{"compound": "hexagonal V4InAlC2", "space_group": "P-6m2", "system": "under 9 GPa", "method": "r²SCAN", "length of lattice vector a [angstrom]": 2.904, "c lattice constant [angstrom]": 13.13, "crystal density [g cm⁻³]": 6.396, "average nearest-neighbor distance ⟨d_NN⟩ [angstrom]": 2.189, "shortest C–X distance (X in the first shell) [angstrom]": 1.995, "distance from carbon to the furthest atom in its first coordination sphere [angstrom]": 2.007}
{"compound": "orthorhombic MnPd3Ag4", "space_group": "Immm", "system": "non-spin-polarized", "method": "LAK", "remark": "doubtful: it includes the strain energy of another functional's geometry", "total energy relative to the ferromagnetically initialized calculation [meV per Mn atom]": 4111}
{"compound": "trigonal SnSiO4", "space_group": "P321", "method": "HSE06", "average volume per atom [A^3/atom]": 19.4}
{"compound": "monoclinic Sc4SnBiTe2", "space_group": "P2/m", "method": "LDA", "density of electronic states g(E) within roughly 0.2 eV on either side of the Fermi level [states/eV per atom]": 0.372}
{"compound": "Cu2HfTe3", "space_group": "P21/m", "method": "LDA", "calculated band-gap energy [eV]": 0.00}
{"compound": "rhombohedral Ba2CoB2O6", "space_group": "R-3m", "method": "SOGGA", "E_f [eV per atom]": -2.36}
{"compound": "trigonal Ga5B3N7P", "space_group": "P3m1", "method": "r2SCAN+rVV10", "average volume per atom [A^3/atom]": 10.4}
{"compound": "orthorhombic NdIr2Cd", "space_group": "Pmma", "method": "MACE-MPA-0 (machine-learned potential)", "average volume per atom [A^3/atom]": 21.6}
{"compound": "Ta3Cu5", "space_group": "Cmmm", "method": "PET-OMat-S (machine-learned potential)", "remark": "doubtful: it relaxed to a cell whose proportions differ from the given one's by over 8%", "E_f [eV per atom]": 0.18}
{"compound": "hexagonal YRu3AlSn", "space_group": "P6_3/mmc", "system": "+1.2% equibiaxial strain in (0001)", "method": "MACE-MPA-0 (machine-learned potential)", "E_strained − E_unstrained [meV atom⁻¹]": 2.556, "average in-plane stress (tensile positive) [GPa]": 1.818}
{"compound": "B11 TiAg", "space_group": "P4/nmm", "method": "rev-vdW-DF2", "density of electronic states g(E) within roughly 0.2 eV on either side of the Fermi level [states/eV per atom]": 0.538}
{"compound": "Li3BiO4", "space_group": "I-43m", "system": "on the lattice of Li3NbO4", "method": "MGGAC", "photon energy at which the absorption coefficient reaches 10 μm⁻¹ [eV]": 3.167, "reflectance (589 nm) [%]": 12.31, "refractive index at 589 nm": 2.081, "absorption index k at 589 nm": 0.000, "refractive index at 193 nm": 1.764, "absorption index k at 193 nm": 0.247}
{"compound": "monoclinic SnMnS3", "space_group": "P2_1/m", "system": "at the lattice parameters of CoMnS3", "method": "GGA-PBEsol", "net magnetization [Bohr magnetons per atom]": 0.07}
{"compound": "Na3Al3Ga2N6", "space_group": "P-6", "method": "SevenNet-l3i5 (machine-learned potential)", "average volume per atom [A^3/atom]": 12.5}
{"compound": "C2H3AuClN", "space_group": "P21/m", "system": "at 1.5 GPa", "method": "SevenNet-l3i5+D3(BJ) (machine-learned potential)", "average volume per atom [A^3/atom]": 12.4}
{"compound": "monoclinic In5NPSb3", "space_group": "Cm", "method": "SevenNet-l3i5 (machine-learned potential)", "average volume per atom [A^3/atom]": 29.4}
{"compound": "orthorhombic ScZrP2", "space_group": "Imma", "method": "MACE-MPA-0 (machine-learned potential)", "average volume per atom [A^3/atom]": 18.3}
{"compound": "monoclinic GeIBr2", "space_group": "C2/m", "method": "rev-vdW-DF2", "E_f [eV per atom]": -0.72}
{"compound": "Ag3InAl2Se6", "space_group": "I212121", "method": "GGA-PBEsol", "average volume per atom [A^3/atom]": 25.1}
{"compound": "tetragonal Sc8Fe3RuPd4", "space_group": "I4/mmm", "system": "[001] axis strained uniaxially by +1%", "method": "GGA-PBEsol", "density of electronic states g(E) within roughly 0.4 eV on either side of the Fermi level [states/eV per atom]": 0.484, "E_strained − E_unstrained [meV atom⁻¹]": 0.859, "tension-positive uniaxial stress [GPa]": 1.601}
{"compound": "tetragonal InGa6P7", "space_group": "I-4m2", "method": "PET-OMat-S (machine-learned potential)", "E_f [eV per atom]": -0.38}
{"compound": "rhombohedral Ca2MgRhO6", "space_group": "R-3", "system": "-3.6% equibiaxial strain in (0001)", "method": "r²SCAN", "remark": "not the ground state", "strain component in the direction normal to (0001) [%]": 3.414}
{"compound": "rhombohedral Ca3SO6", "space_group": "R-3", "method": "WC", "remark": "doubtful", "hole conductivity effective mass (directional harmonic mean) [m_e]": 2.295}
{"compound": "orthorhombic GaAl4PAs4", "space_group": "Imm2", "system": "at the lattice parameters of InAl4PAs4", "method": "HSE06", "calculated lowest direct band-gap energy E_dir [eV]": 2.109}